First-principles data

crystal & space group & functional & result \\
\hline
barium platinate (BaPtO3) & Cmcm & PET-OMat-S+D3(BJ) (machine-learned potential) & κl,avg (300 K) 19.53 W/(m K); mean phonon thermal conductivity κph at room temperature, excluding phonon-isotope scattering 19.79 W/(m K) \\
ilmenite-type magnesium metagermanate & R-3 & PET-OMat-S (machine-learned potential) & κl,avg (300 K) 11.93 W/(m K); κL perpendicular to c at room temperature 12.85 W/(m K); c-axis component of the lattice thermal conductivity tensor at room temperature 10.07 W/(m K); mean phonon thermal conductivity κph at room temperature, excluding phonon-isotope scattering 12.20 W/(m K) \\